Co3 Mn1 Se4 (No. 8)
functional: r2SCAN+rVV10
ρ_calc: 5.54 g/cc
signed distance to the hull of all other phases (positive above): 113 meV/atom
cohesive energy (E_coh): 4.00 eV/atom

TcNiSi2 (P21)
functional: r2SCAN
ρ_calc: 7.15 g/cc
signed distance to the hull of all other phases (positive above): 81 meV/atom
cohesive energy (E_coh): 5.53 eV/atom
density of states at the Fermi level: 0.63 per eV per atom

Al1 O5 W1 (No. 4)
functional: r2SCAN+rVV10
ρ_calc: 6.41 g/cc
signed distance to the hull of all other phases (positive above): 47 meV/atom
cohesive energy (E_coh): 6.26 eV/atom

Bi1 Ni2 O6 Sc1 (No. 146)
functional: r2SCAN+U
ρ_calc: 6.78 g/cc
signed distance to the hull of all other phases (positive above): 54 meV/atom